Simulation summary

formula & symmetry & case & theory & remark & result \\
\hline
orthorhombic CaBa2Sb2 & #62 & temperature: 300 & Boltzmann equation in PET-MAD, on a structure that the potential relaxed and DFT didn't & - & mean lattice thermal conductivity at 300 K by the Boltzmann equation in a learned potential 0.46 W/(m K); lattice thermal conductivity in its best direction at 300 K by the Boltzmann equation in a learned potential 0.57 W/(m K); lattice thermal conductivity in its worst direction at 300 K by the Boltzmann equation in a learned potential 0.36 W/(m K); ratio of the best direction's lattice thermal conductivity to the worst's at 300 K by the Boltzmann equation in a learned potential 1.59; mean lattice thermal conductivity with one isotope of each element at 300 K by the Boltzmann equation in a learned potential 0.47 W/(m K); mean width of the phonons, as a share of their frequency, at 300 K by the Boltzmann equation in a learned potential 5.20 % \\
Lu2Cu3Zn8Al6 & R-3m & - & r2SCAN & - & phonon-limited resistivity at 300 K along the best direction in r2SCAN 11.42 μΩ cm; ratio of the highest to the lowest resistivity by direction in r2SCAN 1.48; phonon-limited resistivity at 77 K by Ziman's formula in r2SCAN 2.29 μΩ cm; rise of the phonon-limited resistivity with temperature at 300 K in r2SCAN 0.368 % per K; Drude lifetime of the electrons at 300 K 21.9 fs; plasma energy in r2SCAN 3.92 eV \\
rhombohedral silicon phosphide & #167 & carriers: electrons & HSE06 & - & limited density-of-states mass of the electrons in HSE06 1.22 mₑ \\
tetragonal CdTlO2 & #123 & - & r2SCAN & - & bulk modulus 125 GPa \\
monoclinic VMg3O4 & #13 & - & r2SCAN+U & - & shear modulus 127 GPa; Young's modulus 306 GPa \\
monoclinic ordered In2Te3.5Se1.5 & #6 & - & r2SCAN+rVV10 & - & bulk modulus 20 GPa \\
cubic BeCa3O & #221 & temperature: 300 & self-consistent phonons (a learned potential corrected by r2SCAN, on DFT's structure as the potential relaxed it when warm) & - & lowest static frequency in the superlattice at 300 K by SCPH in a potential corrected to r2SCAN -20 cm⁻¹; static frequency of the softest mode that doubles the cell at 300 K by SCPH in a potential corrected to r2SCAN -20 cm⁻¹; static frequency of the lowest optical mode at Γ at 300 K by SCPH in a potential corrected to r2SCAN 131 cm⁻¹; anharmonicity σ, with zero-point motion, at 300 K by SCPH in a potential corrected to r2SCAN 0.32; volume at 300 K by SCPH in a potential corrected to r2SCAN 21.95 Å³ per atom; anharmonicity σ, without zero-point motion, at 300 K by SCPH in a potential corrected to r2SCAN 0.32 \\
Mo2SeS3 & P3m1 & - & PBEsol, with HSE06's band energies & - & weighted hole mobility, the mobility times the density-of-states mass to the power 3/2 190 cm²/(V s); hole mobility in the basal plane 410 cm²/(V s) \\
orthorhombic AlMgLiO3 & #44 & - & r2SCAN & - & density 3.55 g/cm³; energy above competing phases 46 meV/atom; cohesive energy 5.49 eV/atom \\
monoclinic Pt3Zn2O8 & #12 & - & r2SCAN & - & shear modulus 52 GPa; Young's modulus 141 GPa \\
triclinic AlGaIn2SiTe4 & #1 & temperature: 300 & Boltzmann equation in r2SCAN+rVV10 & - & mean lattice thermal conductivity at 300 K by the Boltzmann equation in r2SCAN 4.42 W/(m K); lattice thermal conductivity in its worst direction at 300 K by the Boltzmann equation in r2SCAN 4.06 W/(m K); ratio of the best direction's lattice thermal conductivity to the worst's at 300 K by the Boltzmann equation in r2SCAN 1.21; mean width of the phonons, as a share of their frequency, at 300 K by the Boltzmann equation in r2SCAN 0.88 %; share of the lattice thermal conductivity that is tunnelling between modes at 300 K by the Boltzmann equation in r2SCAN 0.81 % \\
Ta3Ge & P42/n & (100) surface & r2SCAN & - & surface energy 2.6 J/m² \\
CrB-type scandium monosilicide & - & - & r2SCAN & - & volume 18 Å³ per atom \\
monoclinic Zn3Te2S & #4 & (1 0 1) surface plane & r2SCAN & - & surface energy 0.3 J/m² \\
monoclinic Sn4GaInK2 & #9 & (0 0 1) surface plane & r2SCAN+rVV10 & may be polar & surface energy 0.6 J/m² \\
hexagonal Ta3Lu2N4 & #194 & compare: mixture & LDA & - & volume in LDA 11.93 Å³ per atom; formation energy in LDA -1.705 eV per atom \\
cubic Cr4CoMgO8 & #216 & temperature: 300 & Boltzmann equation in r2SCAN+U & - & mean width of the phonons, as a share of their frequency, at 300 K by the Boltzmann equation in r2SCAN+U 0.40 %; share of the lattice thermal conductivity that is tunnelling between modes at 300 K by the Boltzmann equation in r2SCAN+U 1.00 % \\
orthorhombic CoFeP2 & #31 & double counting: fixed, bands: pbesol, kelvin: 600, wavelength: 5000 & PBEsol+DMFT at 600 K with no U on the anions and a fixed double counting, paramagnetic, from the conductivity under 0.5 eV & - & plasma energy of the conductivity under 0.5 eV by DMFT 2.74 eV \\
monoclinic Nb2Mg3O8 & #12 & - & r2SCAN & - & density 4.19 g/cm³; energy above competing phases 47 meV/atom; cohesive energy 6.08 eV/atom \\
Ca8FeGe & P4/nmm & - & r2SCAN & - & density 2.05 g/cm³; energy above competing phases 110 meV/atom; cohesive energy 2.63 eV/atom; states at Fermi level 0.52 per eV per atom \\
tetragonal Ni6FeMn & #123 & - & r2SCAN & - & density 8.74 g/cm³; energy above competing phases -2 meV/atom; cohesive energy 4.64 eV/atom; states at Fermi level 0.42 per eV per atom \\
CH2O2F2·HF & P-1 & - & r2SCAN+rVV10 & - & bulk modulus 16 GPa \\
hexagonal SnHgEr & #194 & - & r2SCAN & - & formation energy -0.5 eV per atom \\
orthorhombic Cu7O8 & #71 & - & r2SCAN & - & density 5.21 g/cm³; energy above competing phases 63 meV/atom; cohesive energy 3.99 eV/atom; states at Fermi level 0.30 per eV per atom \\
hexagonal Mg13GeO12 & #194 & - & r2SCAN & - & contrast of the reflectance between polarisations at 555 nm 20 points \\
tetragonal MoBa2O4 & #139 & - & r2SCAN & - & formation energy -2.7 eV per atom \\
tetragonal Nb2TaHO3 & #123 & (2 0 1) surface plane & r2SCAN & - & surface energy 1.8 J/m² \\
cubic Mo2TiGe & #225 & (1 0 0) surface plane & PBEsol & - & surface energy 1.9 J/m² \\
triclinic Sm2ZnS2O14Te2 & #2 & - & r2SCAN & - & shear modulus 27 GPa; Young's modulus 67 GPa \\
cubic GaTi3C4 & #221 & - & r2SCAN & - & shear modulus 150 GPa; Young's modulus 372 GPa \\
orthorhombic CdTe2 & #61 & temperature: 600, bands: hse06, carriers: electrons, doping: 19 & phonons at Γ and the response to a field (r2SCAN+rVV10) & - & static permittivity, as AMSET was given it 20.4; polar phonon's effective energy 14 meV \\
ZnSc8Hf6N15 & C2/m & - & r2SCAN & - & bulk modulus 233 GPa \\